Computed values

HSE06-D3(BJ)//r2SCAN+rVV10 gives the etch step (*Si)2SiBr2 + HBr(g) → (*Si)SiBr3 + *SiH (HBr breaking the Si-Si back bond; once the site has reacted with 1 HBr) on Si(100)-(2×1), with one Br on each dimer atom (1.18 nm² cell) (remark: not checked against measurements; includes the strain of a crowded layer) an adsorption energy before reaction (negative if bound) of -0.27 eV and a reaction energy (from the separated reactants to the product) of -0.25 eV. HSE06-D3(BJ)//r2SCAN+rVV10 with a CCSD(T) cluster correction gives the reaction O-MoCl4* + H2S → O-MoCl3(SH)* + HCl (co-reactant's ligand exchange; following O-H* + MoCl5 → O-MoCl4* + HCl; the grafted Mo is bonded to one O of the surface) on alpha-cristobalite SiO2 (101) surface, single silanol coverage 4.9 /nm² (1.63 nm² cell) (remark: not checked against measurements) an adsorption energy before reaction (negative if bound) of -0.70 eV, a reaction energy (from the separated reactants to the separated products) of -0.02 eV, a reaction energy (from the separated reactants to the adsorbed products, before desorption) of -0.48 eV and a desorption energy of the gaseous product of 0.46 eV. RPBE//r2SCAN+rVV10 predicts that the reaction GeH4(g) + H* → GeH3* + H2(g) (exchange with a surface group; the molecule's Ge atom gives one of its own H atoms to the leaving group, and takes the surface's) at a surface Ge atom next to Si on Si(001)-(2×1)-H surface (2.36 nm² cell) (remark: not checked against measurements) has an adsorption energy before reaction (negative if bound) of 0.18 eV, a reaction energy (from the separated reactants to the separated products) of -0.22 eV, a reaction energy (from the separated reactants to the adsorbed products, before desorption) of -0.23 eV and a desorption energy of the gaseous product of 0.00 eV. RPBE//r2SCAN+rVV10 predicts that the ligand transfer F* + Ga(NMe2)3 → NMe2* + GaF(NMe2)2, which hands NMe2 to a top Hf atom (originally bonded to 5 F and 1 O) on a-HfO2 with 6.7 F/nm² (1.19 nm² cell) (remark: not checked against measurements; one patch of a glass that a learned potential made; the surface is metastable, as it has a lower form) has an adsorption energy before reaction (negative if bound) of -0.30 eV, a reaction energy (from the separated reactants to the adsorbed products, before desorption) of 0.48 eV and a reaction energy (from the separated reactants to the separated products, in the surface's lowest form found) of 0.44 eV. rev-vdW-DF2//r2SCAN+rVV10 gives the reaction H(g) + SiH3* → SiH2* + H2(g) (abstraction by a radical) at a surface C atom on (000-1) surface of 4H-SiC with H adsorbed on the remaining sites (a neighbouring C bears H, 0.98 nm² cell) (remark: not checked against measurements) an adsorption energy before reaction (negative if bound) of -0.09 eV, a reaction energy (from the separated reactants to the separated products) of -0.83 eV, a reaction energy (from the separated reactants to the adsorbed products, before desorption) of -0.89 eV and a desorption energy of the gaseous product of 0.06 eV.